Simulation summary

Zr10CoPd10Pb9Bi (Pmm2) by r2SCAN → average volume per atom 21.8 Å³/atom
BiSc3O6 (R-3), spin-unpolarized by r²SCAN+rVV10 → average volume per atom 13.3 Å³/atom